{"compound": "isolated slab with 6 metal-atom layers built from bulk antipolar Pbca HfO2 in the (100) orientation", "system": "orientation given for a 10.0 × 5.2 × 5.0 Å bulk cell, each surface carrying 3 adsorbed H2O per 26 Å²", "method": "HSE06 on r2SCAN+rVV10 geometries", "remark": "not checked against measurements; some molecules are loosely bound and turn easily; sensitive to the arrangement of H; the k-mesh can miss a band edge", "ionization energy averaged over both surfaces [eV]": 8.71, "E_ea averaged over the two sides [eV]": 2.51, "theoretical band gap (counting any surface states) [eV]": 6.20}
{"compound": "unsupported 8-cation-layer ZrO2 (110) slab cleaved from the tetragonal P42/nmc phase", "system": "hkl in the 3.6 × 3.6 × 5.2 Å cell setting, O → 2 F substitution at a coverage of 2 per 26 Å² on each surface", "method": "one-shot HSE06 on r2SCAN+rVV10 orbitals and geometries", "remark": "this method missed its lab check; it may have no barrier to the lower form; only metastable; the k-mesh can miss a band edge", "ionization energy (IE) from the bulk VBM to the mean vacuum level of the two faces [eV]": 8.93}
{"compound": "unsupported 2-cation-layer Hf0.5Zr0.5O2 (110) slab cleaved from the tetragonal P42/nmc phase", "system": "orientation given for a 3.6 × 3.6 × 5.2 Å bulk cell, Hf planes alternating with Zr planes, adsorbate-free, no symmetry breaking allowed", "method": "HSE06 on r2SCAN+rVV10 geometries", "remark": "not checked against measurements; keeps its phase only while its symmetry is held; the k-mesh can miss a band edge", "ionization energy averaged over both surfaces [eV]": 7.80, "E_ea averaged over the two sides [eV]": 5.28, "theoretical band gap (counting any surface states) [eV]": 2.52}